Simulation summary

Crystal, Space group, Case, Method, Remark, Result
(11-20) Nb2V2CN3 surface, P3m1, slab thickness = 4.3 Å, r2SCAN meta-GGA, -, mean distance to the nearest neighbour 1.932 Å; distance between the film's outermost nuclei 2.942 Å; shortest distance between two atoms 1.850 Å
Y5Bi4S, I4/m, "(110) surface, 13.6 Å film", r2SCAN meta-GGA, -, mean distance to the nearest neighbour 2.959 Å; distance between the film's outermost nuclei 12.74 Å; shortest distance between two atoms 2.720 Å
LaFI2, P63/mmc, "sheet, 4 layers", r²SCAN+D3(BJ), -, mean distance to the nearest neighbour 2.900 Å; height between the outermost atoms 28.06 Å; mean spacing of the layers 7.866 Å
(11-20) VNiGa surface, P6_3/mmc, slab thickness = 6.2 Å, r2SCAN meta-GGA, -, mean distance to the nearest neighbour 2.442 Å; distance between the film's outermost nuclei 4.551 Å; shortest distance between two atoms 2.333 Å
(10-11) Ir4Ni surface, R-3m, slab thickness = 4.6 Å, r2SCAN meta-GGA, -, mean distance to the nearest neighbour 2.502 Å; distance between the film's outermost nuclei 4.034 Å; shortest distance between two atoms 2.465 Å
(110) Pd2In surface, C2/m, slab thickness = 3.7 Å, r2SCAN meta-GGA, -, mean distance to the nearest neighbour 2.678 Å; distance between the film's outermost nuclei 2.608 Å; shortest distance between two atoms 2.643 Å
HfZr2S6, P-31m, "2D form, 2 ML", HSE06+D3, -, mean distance to the nearest neighbour 2.540 Å; height between the outermost atoms 8.920 Å; mean spacing of the layers 6.046 Å
(100) Zr3Nb2N5 surface, C2/m, slab thickness = 13.8 Å, r2SCAN meta-GGA, -, mean distance to the nearest neighbour 2.160 Å; distance between the film's outermost nuclei 12.59 Å; shortest distance between two atoms 2.016 Å
(001) MnSe2O5 surface, C2/c, slab thickness = 5.1 Å, HSE06 hybrid DFT, -, mean distance to the nearest neighbour 1.730 Å; distance between the film's outermost nuclei 4.319 Å; shortest distance between two atoms 1.649 Å
(100) Ba2MgAsSb surface, Cmc2_1, slab thickness = 4.7 Å, HSE06 hybrid DFT, -, mean distance to the nearest neighbour 2.887 Å; distance between the film's outermost nuclei 7.420 Å; shortest distance between two atoms 2.640 Å
(11-20) CoPdNi2 surface, P-6m2, slab thickness = 5.1 Å, DFT (PBEsol), -, mean distance to the nearest neighbour 2.389 Å; distance between the film's outermost nuclei 4.217 Å; shortest distance between two atoms 2.300 Å
Y3FeAg, P21/m, "(010) surface, 3.8 Å film", r2SCAN meta-GGA, -, mean distance to the nearest neighbour 2.555 Å; distance between the film's outermost nuclei 2.503 Å; shortest distance between two atoms 2.096 Å
(0001) Ni2Sn3 surface, P6_3/mmc, slab thickness = 12.4 Å, r2SCAN meta-GGA, -, mean distance to the nearest neighbour 2.566 Å; distance between the film's outermost nuclei 10.45 Å; shortest distance between two atoms 2.490 Å
(110) YScInAl surface, F-43m, slab thickness = 12.5 Å, r2SCAN meta-GGA, -, mean distance to the nearest neighbour 3.057 Å; distance between the film's outermost nuclei 10.53 Å; shortest distance between two atoms 3.019 Å
Ta2S, P4/nmm, "sheet, 1 layer", r²SCAN+D3(BJ), -, mean distance to the nearest neighbour 2.599 Å; height between the outermost atoms 6.939 Å; lattice constant a 3.303 Å
(100) UBi2 surface, P4/nmm, slab thickness = 8.8 Å, DFT (PBEsol), not the ground state, mean distance to the nearest neighbour 3.113 Å; distance between the film's outermost nuclei 7.672 Å; shortest distance between two atoms 3.067 Å
(100) VRh2 surface, Pnma, slab thickness = 10.3 Å, r2SCAN meta-GGA, -, mean distance to the nearest neighbour 2.467 Å; distance between the film's outermost nuclei 9.617 Å; shortest distance between two atoms 2.344 Å
CaZn4Al2, I4/mmm, "(101) surface, 12.3 Å film", r2SCAN meta-GGA, -, mean distance to the nearest neighbour 2.626 Å; distance between the film's outermost nuclei 10.80 Å; shortest distance between two atoms 2.400 Å
AuBi2Sb, R-3m, "(11-20) surface, 10.7 Å film", r2SCAN meta-GGA, -, mean distance to the nearest neighbour 2.908 Å; distance between the film's outermost nuclei 8.996 Å; shortest distance between two atoms 2.844 Å
Mo3Co2NiSi3, P3m1, "(11-20) surface, 5.7 Å film", r2SCAN meta-GGA, -, mean distance to the nearest neighbour 2.298 Å; distance between the film's outermost nuclei 4.056 Å; shortest distance between two atoms 2.202 Å
(110) Ir3Ni surface, Pmmm, slab thickness = 4.4 Å, r2SCAN meta-GGA, -, mean distance to the nearest neighbour 2.585 Å; distance between the film's outermost nuclei 2.160 Å; shortest distance between two atoms 2.568 Å
(010) Sn2Ge3S2Se3 surface, Cm, slab thickness = 4.0 Å, DFT (PBEsol), -, mean distance to the nearest neighbour 2.536 Å; distance between the film's outermost nuclei 2.348 Å; shortest distance between two atoms 2.407 Å
(010) Mo2AsS2 surface, P2_1/m, slab thickness = 9.5 Å, r2SCAN meta-GGA, -, mean distance to the nearest neighbour 2.365 Å; distance between the film's outermost nuclei 9.009 Å; shortest distance between two atoms 2.259 Å
SrTl3, -, "slab model of the (111) surface, ~8 Å thick, outermost Sr replaced by Ca", DFT (PBEsol), -, mean distance to the nearest neighbour 3.330 Å; height between the outermost atoms 5.644 Å; distance from a replaced site to the nearest atom of the rest of the film 3.322 Å